1. polar orthorhombic (Pca21) Hf0.5Zr0.5O2 with Zn on 3.12% of the cation sites and compensating vacancies on 1.56% of the O sites, (111) film at +2% biaxial strain, one quasi-random Zr16Hf15ZnO63 cell, single domain, axis 1 the long one and 3 along the polarization as counted from fluorite: r²SCAN (remark: not checked against measurements) piezoelectric charge constant d$_{33}$,f of a clamped film, perpendicular to the film plane -0.44 pm/V
2. wurtzite GaN with 16.7% Mg and 16.7% Hf on the cation sublattice, single-domain (0001) epitaxial film, 0% biaxial strain, alloy modeled by one Ga$_{32}$Mg$_8$Hf$_8$N$_{48}$ SQS: r²SCAN+rVV10 (remark: this method missed its lab check) piezoelectric charge constant d$_{33}$,f of a clamped film, perpendicular to the film plane 6.58 pm/V